optB88-vdW run on Si1 Ti1 [Cmmm], under biaxial strain of -1.5% in the (001) plane finished: density of states within about 0.2 eV of the Fermi energy = 0.568 states/eV per atom, elastic strain energy = 3.559 meV atom⁻¹, average in-plane stress (tensile positive) = -2.657 GPa
PBEsol0 run on N1 Ta1 [I41md], under biaxial strain of -0.5% in the (110) plane finished: theoretical band gap Eg = 1.49 eV; vs expt.: unstrained N1 Ta1 (ε, hexagonal B35): band gap 0 eV (a metal, no gap)